Simulation summary

orthorhombic Mg₂GeO₄ (#36), gap: HSE06, wavelength: 420, thickness: 500 / r²SCAN with independent particles and HSE06's gap, where absorption reaches 1 per μm (remark: by direct transitions alone, 0.19 eV above the indirect gap) / E(α = 1 μm⁻¹) 5.80 eV
double perovskite Ca₃TeO₆ / DFT-HSE06 / total (electronic + ionic) dielectric constant 14.3